Simulation summary

Formula & Symmetry & Case & Functional & Result & expt. \\
\hline
(010) Ni2GeSi surface & P2_1/m, no. 11 & film 5.1 angstroms in thickness & PBE & ⟨dNN⟩ 2.282 Å; vertical distance between the film's topmost and bottommost nuclei 3.438 Å; smallest interatomic separation 2.253 Å & - \\
(110) rock-salt BaO surface & - & film 7.9 angstroms in thickness & HSE06@PBE & calculated Eg 2.87 eV & bulk BaO (rocksalt, Fm-3m): band gap 4.0 eV \\
MgCd2Cl6 & P-31m, no. 162 & sheet, number of layers: 3 & HSE06@PBE & calculated lowest direct bandgap 5.296 eV & - \\
zinc-blende ScN & F-43m, no. 216 & Cd replacing Sc, 1 in every 16 substituted & HSE03 & calculated largest spacing between adjacent energy levels near the Fermi level 3.028 eV; calculated E_LUMO − E_HOMO 0.000 eV; total magnetic moment per cell 1 Bohr magnetons; maximum atom-resolved spin moment 0.166 Bohr magnetons & undoped ScN (Fm-3m): band gap 0.9 eV \\
zinc-blende MgSe & F-43m & (110) surface, 6.3 Å film & PBE+D3(BJ)+SOC & calculated Eg 2.62 eV & bulk MgSe (zinc blende, F-43m): band gap 4.05 eV (300 K) \\
MoReS4 & - & sheet & r2SCAN & work function 4.62 eV & - \\
Hf2SnSiO8 & I-4m2, no. 119 & - & LDA & atomic volume 11.6 Å³/atom & - \\
LaP3O9 & C222_1, no. 20 & N replacing O (site 4 of 5), 1 in every 18 substituted & r2SCAN & total magnetic moment per cell 1 Bohr magnetons & - \\
GaIn2P2As & P3m1, no. 156 & Cd replacing Ga, 1 in every 4 substituted & LDA & unit cell dimension a 4.079 Å; lattice constant c 10.04 Å; mean dopant–neighbour distance over the 4 closest atoms 2.552 Å; atomic volume change ΔΩ/Ω0 1.314 % & - \\
(001) GeSi2 surface & C2/m, no. 12 & d_slab = 10.0 Å, hydrogen termination & PBEsol & electron affinity χ 3.72 eV & - \\
In3GaAlP5 & Imm2 & (010) surface, 8.1 Å film & PBEsol & E_surf 0.76 J/m2 & - \\
Ti2TaNbB8 & Pmmm, no. 47 & - & PBE & N(E) within ~0.4 eV of EF 0.250 states/eV per atom & - \\
(11-20) MoSiC2 surface & P6_3mc, no. 186 & film 6.2 angstroms in thickness & PBE & work function 4.70 eV & - \\
SnSi5 & Imm2 & (010) surface, 17.8 Å film, hydrogen-capped & HSE06@PBE & calculated lowest direct bandgap 1.133 eV & - \\
In2Ga2As3Sb & P1 & neutral As vacancy (site 3 of 3), 32-atom cell, from the pure elements & PET-OMat-S (machine-learned potential) & defect formation enthalpy ΔHf 1.98 eV & - \\
HfTaZr2Nb4W4 & Pmm2, no. 25 & - & LAK & N(E) within ~0.4 eV of EF 0.638 states/eV per atom & - \\